Computed values

Ag6Cu5Al in Amm2, #38, point defect V_{Ag}^× (next to 8 Ag, 2 Al and 2 Cu), 36-atom cell
functional: GGA-PBEsol
electronic density of states near the Fermi level (within about 0.4 eV): 0.320 states/eV per atom

LiH3Se2O6 in P1, neutral H vacancy (site 2 of 3), 72-atom cell, from the pure elements
functional: PET-OMat-S (machine-learned potential)
formation enthalpy: 2.03 eV

W2SeTe3 in P21/m, #11
functional: HSE12s
theoretical E_g (direct): 1.206 eV

LaScAl2 in Fm-3m, #225, point defect Y_{Sc}, 1 in 8
functional: r2SCAN+rVV10
electronic density of states near the Fermi level (within about 0.4 eV): 0.439 states/eV per atom